Simulation summary

## first intermediate in the aqueous cleavage of the Si-Sb bond of SiH2(OH)-SbH2 (a cluster model of antimony-doped silicon) by water (helped by NH3), 3 further explicit waters, etchant at 1 mol/L, associative path; at this point: adduct
ωB97M-V/SMD//B3LYP-D4 results
Wiberg bond order (WBO) of the silicon–antimony bond to the leaving group: 0.90
charge of the central Si in Knizia's intrinsic atomic orbital scheme: 0.91 e
IAO charge q(Sb) of the leaving atom: 0.04 e

## α-cristobalite SiO2(101) slab with single (Q3) silanols at a coverage of 4.9 nm⁻², adsorbed product of the step O-SiMe3* + Ti(OiPr)4 → O-Ti(OiPr)3* + SiMe3(OiPr) (earlier: SiMe3(NMe2) binds at O-H and loses NMe2 as HNMe2), adsorbate coverage of 0.61 per nm²
r2SCAN on r2SCAN+rVV10 geometries results
remark: the product may have lower forms
adsorbate-induced VL shift vs. the surface before adsorption: -0.74 eV

## amorphous Ta2O5 with a surface OH concentration of 4.7 per nm², reaction O-H* + Ta(NtBu)(NEt2)3 → O-Ta(NtBu)(NEt2)2* + HNEt2 (first ligand exchange), surface supercell of 1.27 nm²
r2SCAN+rVV10 results
remark: this method missed its lab check on barriers; no saddle was found; one patch of a glass that a learned potential made; the barrier from the intact adsorbed state is unknown
activation energy from the start of the reaction path: 0.00 eV
ΔE‡_overall, largest rise from any state to a subsequent one, desorption step included: 0.82 eV

## ordered Ga0.25Al0.75P in P-43m, substitutional tantalum on the aluminum site, chemically ordered alloy
r2SCAN with HSE06 band edges results
max. stable charge state q: 2 e
lowest thermodynamically stable charge state: 0.00 e

## ZrSiO4 in I41/amd, pair made of substitutional aluminum on the silicon site and substitutional fluorine on the oxygen site, minimum-energy configuration at every charge state
DD-r2SCAN results
remark: not checked against measurements
relaxation volume at charge -1, Fermi level at the top of the valence band: 9.3 Å3
charge-state -1 relaxation volume, Fermi level pinned to the conduction band edge: 5.0 Å3

## reconstructed fluorinated monoclinic HfO2(-111) surface bearing F, after adsorption of 1.5 HF/nm², removal of one surface atom as HfF4(g), cell area 1.31 nm²
rev-vdW-DF2//r2SCAN+rVV10 results
remark: not checked against measurements; a rebuilt layer, which a real surface needn't reach; an upper bound
removal energy at the easiest site found, with any ligands taken from the surface: 2.23 eV

## hydrolytic cleavage of the aluminum–antimony bond of the AlSb model compound AlCl2(H2O)-SbH2 by H3O⁺ in aqueous acid, cluster + 3 explicit waters, 1 mol dm⁻³ etchant, competing non-lowest path, hydrolytic cleavage
r2SCAN-D4/SMD//B3LYP-D4 results
remark: this method missed its lab check; the metal has fewer neighbors than in many solids, so may react far more easily than its film; the metal may hold too few waters; ωB97M-V's barriers on metals are below measured ones
largest free energy barrier at 25 °C measured from the reactants or any preceding minimum: 39.2 kJ mol⁻¹

## O vacancy plus H close to the interface between amorphous Al2O3 and a WSe2 monolayer, distance from interface 1 into the amorphous Al2O3: 1.7 Å
HSE06+D3(BJ) results
remark: one site in one model; not checked against measurements
binding energy (positive if bound) relative to interstitial H 4.8 Å into the amorphous Al2O3 (Fermi level at mid-gap of monolayer WSe2): 0.59 eV
binding energy (positive if bound) relative to interstitial H 4.8 Å into the amorphous Al2O3 (Fermi level at the CBM of monolayer WSe2): 0.20 eV